hexagonal Rb1 Sc3 Se4 (P63/mmc) by r²SCAN => incompressibility 59 GPa
CaCoGe2O6 (C2/c) by r2SCAN+U => incompressibility 109 GPa
monoclinic Fe3 S2 Se4 (Pm) by r²SCAN => incompressibility 132 GPa
monoclinic Ag2 Ba2 Se3 (C2/m) by r2SCAN+rVV10 => incompressibility 47 GPa
tetragonal Pd2 Zr1 (I4/mmm) by r²SCAN => incompressibility 161 GPa
V3C2 (R-3m) by r²SCAN => incompressibility 253 GPa
shirokshinite (KNaMg2Si4O10F2) by r²SCAN => incompressibility 74 GPa
tetragonal Bi1 Cs1 Hg3 (I4mm) by r2SCAN+rVV10 => incompressibility 28 GPa
Sc2GeTe4 (P2/m) by r2SCAN+rVV10 => incompressibility 45 GPa
orthorhombic Ge1 In2 Mg1 N4 (Pmn21) by r2SCAN+rVV10 => incompressibility 152 GPa
orthorhombic Bi4 Ca1 O9 (Cmc21) by r2SCAN+rVV10 => incompressibility 73 GPa
Sb8Te9 (R-3m) by r²SCAN => incompressibility 23 GPa
monoclinic Mg2 Nb2 Ni1 O8 (C2/c) by r2SCAN+U => incompressibility 157 GPa
triclinic O18 V13 Zn1 (P1) by r2SCAN+U => incompressibility 138 GPa
monoclinic Bi2 Mn1 Se4 (C2/m) by r2SCAN+rVV10 => incompressibility 37 GPa
orthorhombic Co1 Ga3 Mg2 (Cmcm) by r²SCAN => incompressibility 82 GPa